First-principles data

[BLYP] HfRh in Pm-3m: μ_spin(Rh) = 0.00 Bohr magnetons
[r2SCAN+D4] pyrite-type rhodium diselenide: μ_spin(Rh) = 0.00 Bohr magnetons
[HSE06] CsCl-type RhY: μ_spin(Rh) = 0.00 Bohr magnetons
[HSE06+D3] FeRh2Sn in I4/mmm, tetragonal: μ_spin(Rh) = 0.43 Bohr magnetons, μ_spin(Fe) = 3.59 Bohr magnetons
[HSEsol] Heusler GeMnRh2: μ_spin(Rh) = 0.50 Bohr magnetons, μ_spin(Mn) = 4.05 Bohr magnetons
[PBEsol] full-Heusler MnRh2Sn: μ_spin(Rh) = 0.00 Bohr magnetons, μ_spin(Mn) = 3.64 Bohr magnetons
[r2SCAN+rVV10] Rh2Si in Pnma, orthorhombic: μ_spin(Rh) = 0.00 Bohr magnetons